Calculated properties

compound & symmetry & system & theory & cleavage energy [J/m²] \\
\hline
Re2S3Se & P-1 & sheet, 1 layer & MACE-MPA-0+D3(BJ) (machine-learned potential) & 0.6 \\
zinc telluride (ZnTe) & R-3m & 2D form, 1L nanosheet & r²SCAN+D3(BJ) & 0.3 \\
NbFeS5 & P21/m & sheet, 2 layers & rVV10 & 0.5 \\
ditungsten trinitride (W2N3) & P6_3/mmc & 2D form, 1L nanosheet & rVV10 & 0.6 \\
SnTiSSe3 & Pm & 2D form, 1L nanosheet & r²SCAN+D3(BJ) & 0.3 \\
TaPdTe2 & P21/c & sheet, 2 layers & rVV10 & 0.5 \\
Mo2SeS3 & Pm & 2D form, 2-layer stack & r²SCAN+D3(BJ) & 0.5 \\
HfCu2Se3 & P2_1/m & 2D form, 2-layer stack & r²SCAN+D3(BJ) & 0.4 \\
PtSn2NbS8 & P2/m & 2D form, 2-layer stack & r²SCAN+D3(BJ)+SOC & 0.3 \\
BiRhBr6 & C2 & sheet, 2 layers & r²SCAN+D3(BJ) & 0.2 \\
CoSeS & P3m1 & 2D form, 1L nanosheet & r²SCAN+rVV10 & 0.6 \\
Sn2ZrS5Se & Cm & 2D form, 1L nanosheet & r²SCAN+D3(BJ) & 0.3 \\
Rh2BaF12 & P-1 & 2D form, 1L nanosheet & PET-OMat-S+D3(BJ) (machine-learned potential) & 0.2 \\
chromium sulfide chloride (CrSCl) & P3m1 & 2D form, 1L nanosheet & LDA & 0.2 \\
ScSiSe3 & R-3 & 2D form, 1L nanosheet & rVV10 & 0.3 \\
MoTaSe4 & Cm & 2D form, 1L nanosheet & r²SCAN+D3(BJ) & 0.5 \\
Ag2BrCl3 & Pm & 2D form, 2-layer stack & r²SCAN+D3(BJ) & 0.3 \\
CdClI & P2_1/m & 2D form, 1L nanosheet & r²SCAN+D3(BJ) & 0.2 \\
VMo2Se6 & Cm & 2D form, 2-layer stack & rVV10 & 0.5 \\
lanthanum iodide (LaI3) & Cmcm & 2D form, 2-layer stack & r²SCAN+D3(BJ) & 0.2 \\
1T-tantalum disulfide & - & 2D form, 1L nanosheet & r²SCAN+D3(BJ) & 0.5 \\
Mo2ReS4Se2 & Cm & sheet, 1 layer & r²SCAN+D3(BJ) & 0.4 \\
Bi2SSe2 & R3m & sheet, 2 layers & r²SCAN+D3(BJ) & 0.3 \\
VMg2I6 & C2/m & 2D form, 1L nanosheet & r²SCAN+D3(BJ) & 0.2 \\